When TmFe4B [P6/mmm, hexagonal] is calculated with r2SCAN+DMFT at 600 K with a fixed double counting, paramagnetic (remark: 4f levels left out; 4f moments left out), the charge gap of the paramagnetic DMFT solution is 0.0 eV, the largest equal-time local moment ⟨m_z²⟩^(1/2) from dynamical mean-field theory (DMFT) is 2.21 μ_B and the largest long-time local moment (z component, paramagnetic DMFT) is 1.49 μ_B.
When Mn2Fe3Ga3 [C2/m] (double counting: fixed, bands: r2scan, kelvin: 600) is calculated with r2SCAN+DMFT at 600 K with a fixed double counting, paramagnetic, the charge gap of the paramagnetic DMFT solution is 0.0 eV, the largest long-time local moment (z component, paramagnetic DMFT) is 3.11 μ_B and the largest equal-time local moment ⟨m_z²⟩^(1/2) from dynamical mean-field theory (DMFT) is 3.37 μ_B.
When full-Heusler Co2MnSn (double counting: fixed, bands: pbesol, kelvin: 600) is calculated with PBEsol+DMFT at 600 K with a fixed double counting, paramagnetic, the charge gap of the paramagnetic DMFT solution is 0.0 eV, the largest long-time local moment (z component, paramagnetic DMFT) is 3.51 μ_B and the largest equal-time local moment ⟨m_z²⟩^(1/2) from dynamical mean-field theory (DMFT) is 3.67 μ_B.
When Fe5Ni3 [Cmmm, orthorhombic] is calculated with r2SCAN+DMFT at 600 K with a fixed double counting, paramagnetic, the charge gap of the paramagnetic DMFT solution is 0.0 eV, the largest equal-time local moment ⟨m_z²⟩^(1/2) from dynamical mean-field theory (DMFT) is 2.51 μ_B and the largest long-time local moment (z component, paramagnetic DMFT) is 2.12 μ_B.